| crystal | space group | theory | electron band mass [m_e] |
|---|---|---|---|
| ordered Hf0.5Ti0.5O2 | P1, no. 1 | r²SCAN | 7.50 |
| KSr2AcSe4 | P2/m, no. 10 | r2SCAN+rVV10 | 0.47 |